DFT results

| formula | system | method | theoretical VBM–CBM gap [eV] |
|---|---|---|---|
| AlY3Se2 | film, in (001) orientation,, roughly 13 angstroms thick, using the ordered phase's crystallographic axes, outermost yttrium atoms replaced by lanthanum | HSE12s | 0.0 |